molecule of O2 occupying an interstice in an amorphous oxide of In and Zn in the atomic ratio 1:3, cavity-adjacent position occupied in the 0 charge state by spin-triplet O2, both O atoms uncoordinated by metal; r2SCAN (remark: a learned potential made the glass; not checked against measurements, and a related check on crystals missed; one site in one model; in a larger cell the conduction band may take its electrons); (0/2-) thermodynamic transition level below the conduction band edge: 0.10 eV; (0/-) thermodynamic transition level below the conduction band edge: 0.02 eV; (-/2-) thermodynamic transition level below the conduction band edge: 0.17 eV
nitrogen incorporated in place of oxygen in an amorphous In-Ga-O network (In-to-Ga ratio of 3 to 1), parent site O, CN = 4: Ga (1.97 Å), In (2.12, 2.19, 2.32 Å); HSE06 (relaxed in HSE06) (remark: a learned potential made the glass; not checked against measurements, and a related check on crystals missed; the RPA puts such levels lower in energy; one site in one model); (+/-) thermodynamic transition level below the conduction band edge: 0.34 eV